DFT results

r2SCAN+rVV10 gives AlBeAsTe [P3m1] a density of 4.37 g cm⁻³, a ΔE vs. competing phases of 29 meV per atom and an E_coh per atom of 3.80 eV/atom.
r2SCAN gives Cu3BiO6 [Cmmm] a shear modulus of 61 GPa and a modulus of elasticity in tension of 163 GPa.
r2SCAN+rVV10 gives MoScSbO6 [C2/c] a calculated E_g^dir of 2.28 eV.
r2SCAN+U predicts that Cs2U2O7 [C2/m] has a V/N of 19.9 Å³/atom.
r2SCAN+U+rVV10 gives Mn3Si4O12 [P-1] a magnetization M of 0.00 μB per atom.
r2SCAN gives Ru2YO5 [Pnma] an E_f of -1.95 eV/atom.
r2SCAN gives RuCrSrBaO6 [P3m1] a V/N of 12.6 Å³/atom.
In experiments on AlN (hexagonal, P63mc), the formation enthalpy is -318 kJ/mol (298 K). PBEsol gives aluminum nitride [Fm-3m] an E_f of -1.37 eV/atom.
In experiments on BaO (Fm-3m), the shear modulus is 36.7 GPa. r2SCAN predicts that barium oxide [R-3] has a shear modulus of 6 GPa and a modulus of elasticity in tension of 18 GPa.
HSE06+D3 gives MnWO7Se [P-3] (remark: the magnetic order is undecided) a magnetization M of 0.30 μB per atom.
r2SCAN predicts that the (111) surface of GaMn2Li [F-43m] has a surface energy per unit area of 1.34 J/m^2.
r2SCAN+rVV10 gives CaSiAs2S6 [C2] a magnetization M of 0.00 μB per atom.
r2SCAN predicts that Mn2CoZn [P4/mmm] has a magnetization M of 0.00 μB per atom.
PBEsol+DMFT at 600 K with a fixed double counting gives Ga6PdRu5 [Immm] a magnetic-ion contribution to the states at the poorer edge of the DMFT gap (0 if there is no gap or a wide band sets it) of 0.00 %.
r2SCAN+rVV10 gives TcClF3 [P-42_1m] a maximum on-site magnetic moment of 1.62 μ_B, a volume magnetization μ_0M of 0.00 T and a magnetic energy difference ΔE = E_other − E_FM (lowest-energy other order) of -55 meV per magnetic atom.
r2SCAN+rVV10 gives Hg3BiSeS3Br [P6_3mc] a density of 7.41 g cm⁻³ and an E_coh per atom of 2.36 eV/atom.